Computed values

AuBe5-type UNi5
functional: r²SCAN
mean energy of a set of vacancies: 1.75 eV

HfGe (Cmcm)
functional: r²SCAN
mean energy of a set of vacancies: 1.23 eV

Ho2ScRu2Si3 (Cmcm)
functional: PBEsol
mean energy of a set of vacancies: 2.62 eV

YNiSi (Pnma)
functional: r²SCAN
mean energy of a set of vacancies: 1.90 eV

Al5Ge (Cmmm)
functional: r²SCAN
mean energy of a set of vacancies: 0.25 eV

Fe4Co (I4/mmm)
functional: r²SCAN
mean energy of a set of vacancies: 2.11 eV

YPtAl (Pnma)
functional: r²SCAN
mean energy of a set of vacancies: 1.82 eV